Calculated properties

When Ca substituting for La in Sr2LaTaO6 (P21/c) (1 in 4) is calculated with r2SCAN+D3(BJ), the net spin moment of the cell is 1 μB and the largest spin moment on one atom is 0.152 μB.

We ran GGA-PBEsol on a neutral Rh antisite on the Ru site in intermetallic RuRh2Co (P4/mmm, no. 123) (32 atoms per supercell) (remark: doubtful) and found that its net spin moment of the cell is 15 μB.

We ran DFT-LDA on a N atom occupying an O lattice site (1-fold site) in rubidium indium molybdate (P-3m1, no. 164) (substituted fraction x = 1/24) and found that its net spin moment of the cell is 1 μB and its largest spin moment on one atom is 0.738 μB.

We ran r²SCAN on a Se atom occupying a Br lattice site in rubidium lead bromide Rb4PbBr6 (R-3c, no. 167) (dopant: Se, 8.33%) and found that its net spin moment of the cell is 1 μB and its largest spin moment on one atom is 0.411 μB.

We ran r2SCAN+rVV10 on a Cd atom occupying a Mn lattice site in potassium manganese trifluoride (Pnma, no. 62) (substituted fraction x = 1/8) (remark: not the ground state) and found that its net spin moment of the cell is 35 μB and its largest spin moment on one atom is 4.442 μB.

We ran MS1 on In substituting for Pb in Sr4HgPb2 (R-3m) (1 in 8) (remark: doubtful) and found that its net spin moment of the cell is 0.330 μB and its largest spin moment on one atom is 0.034 μB.

When a Ni atom occupying a Mg lattice site in magnesium cyanamide (R-3m, no. 166) (substituted fraction x = 1/16) is calculated with r²SCAN, the net spin moment of the cell is 2 μB and the largest spin moment on one atom is 1.604 μB.

When a neutral Sc vacancy defect (site 1 of 4) in scandium aluminum nitride Sc4Al3N7 (Cm, no. 8) (42 atoms per supercell) is calculated with vdW-DF-cx (remark: doubtful: the moment doesn't fit the electron count, so bands are partly filled on this k-mesh), the net spin moment of the cell is 0.586 μB and the largest spin moment on one atom is 0.052 μB.

When a Ti atom occupying a Zr lattice site in zirconium molybdenum boride Zr2MoB6 (P6/mmm, no. 191) (substituted fraction x = 1/12) is calculated with DFT-LDA (remark: doubtful: the cells may be in different spin or electronic states, so their differences needn't come from the stated change), the net spin moment of the cell is 0.144 μB.

We ran r2SCAN+rVV10 on a Sb atom occupying a Cd lattice site (site 1 of 2) in magnesium cadmium telluride MgCdTe2 (Cm, no. 8) (substituted fraction x = 1/12) and found that its net spin moment of the cell is 1 μB and its largest spin moment on one atom is 0.419 μB.

We ran r²SCAN on Ge substituting for Sb in La3SbO3 (P-1) (1 in 4) (remark: doubtful) and found that its net spin moment of the cell is 0.333 μB and its largest spin moment on one atom is 0.117 μB.

We ran GGA-PBEsol on a neutral I antisite on the Te site in K2TeBr4I2 (C2/m, no. 12) (36 atoms per supercell) and found that its net spin moment of the cell is 1 μB and its largest spin moment on one atom is 0.290 μB.

We ran GGA-PBEsol on S substituting for O (4-fold site) in hexagonal Gd2O3 (P-3m1) (1 in 18) and found that its net spin moment of the cell is 84 μB and its largest spin moment on one atom is 6.860 μB.

When a neutral O vacancy (next to 2 Ta and 1 V) in VTaO4 (I41md) (36-atom cell) is calculated with r²SCAN, the net spin moment of the cell is 14 μB and the largest spin moment on one atom is 1.842 μB.

We ran optB88-vdW on a Sb atom occupying a S lattice site (site 1 of 2) in strontium thiogallate (Cccm, no. 66) (substituted fraction x = 1/32) and found that its net spin moment of the cell is 1 μB and its largest spin moment on one atom is 0.612 μB.

When a Bi atom occupying a S lattice site (site 2 of 2) in Ga3Se2S (P3m1, no. 156) (substituted fraction x = 1/6) is calculated with PBEsol+D3(BJ) (remark: doubtful), the net spin moment of the cell is 0.147 μB and the largest spin moment on one atom is 0.020 μB.

We ran DFT-LDA on a neutral I antisite on the Pb site (8-fold site) in Pb4F7I (Cmcm, no. 63) (24 atoms per supercell) (remark: doubtful: the cell's symmetry or starting geometry may have kept it from a lower structure) and found that its net spin moment of the cell is 3 μB and its largest spin moment on one atom is 1.430 μB.

When Pt substituting for Bi (site 2 of 2) in BiTaO4 (P-1) (1 in 4) is calculated with TASK, the net spin moment of the cell is 0.991 μB and the largest spin moment on one atom is 0.551 μB.

We ran DD-RSH-CAM on a neutral Li interstitial in calcium magnesium zinc oxide CaMg6ZnO8 (P4/mmm, no. 123) (32 atoms per supercell) (remark: doubtful) and found that its net spin moment of the cell is 0.500 μB and its largest spin moment on one atom is 0.181 μB.

We ran GGA-PBEsol on Fe substituting for In in wolframite-type InVO4 (P2/c) (1 in 4) and found that its net spin moment of the cell is 5 μB and its largest spin moment on one atom is 3.685 μB.

When a S atom occupying a Br lattice site (next to 1 Pd) in cesium palladium mercury bromide Cs2PdHgBr6 (I4/mmm, no. 139) (substituted fraction x = 1/24) is calculated with HSE, the net spin moment of the cell is 1 μB and the largest spin moment on one atom is 0.560 μB.

When a Bi atom occupying a Se lattice site in BaYAgSSe2 (Cmcm, no. 63) (substituted fraction x = 1/12) is calculated with GGA-PBEsol (remark: doubtful), the net spin moment of the cell is 0.247 μB and the largest spin moment on one atom is 0.060 μB.

We ran DD-PBE0 on Te substituting for Cl in Ba2NCl (R-3m) (1 in 7) and found that its net spin moment of the cell is 1 μB and its largest spin moment on one atom is 0.177 μB.

We ran GGA-PBEsol on a Ti atom occupying an Y lattice site (site 2 of 4) in intermetallic Y6PdNi (Pmc2_1, no. 26) (substituted fraction x = 1/24) (remark: doubtful) and found that its net spin moment of the cell is 0.160 μB and its largest spin moment on one atom is 0.107 μB.